rev-vdW-DF2 predicts that an ordered monolayer of the amine C12H27N (R-NH2 → RNH2*, R = dodecyl) on uncoated rutile-phase TiO2(110) (remark: not checked against measurements; sensitive to the slab's thickness; a small difference, which magnifies errors; at one density or more, not every molecule is bonded to the surface) has a reaction energy per additional molecule as coverage goes from 3.49 to 5.23 nm⁻² (negative if favourable) of -1.5 eV.

rev-vdW-DF2 predicts that an ordered monolayer of the carboxylic acid C13H26O2 (R-COOH → RCOO* + H*, R = dodecyl, H* on a surface anion) on unmodified GaN (10-10) surface (remark: not checked against measurements; a small difference, which magnifies errors) has a reaction energy per additional molecule as coverage goes from 2.43 to 3.04 nm⁻² (negative if favourable) of -4.5 eV and a reaction energy per additional molecule as coverage goes from 3.04 to 4.06 nm⁻² (negative if favourable) of -2.9 eV.